According to MACE-MPA-0 (machine-learned potential), IrCoSi2 (P21) (+0.5% biaxial strain in the (001) plane) has a mean atomic volume of 12.2 Å³/atom.

According to vdW-DF, HfTaC2 (No. 10) (+1.2% uniaxial strain along [100]) has a mean atomic volume of 12.2 Å³/atom.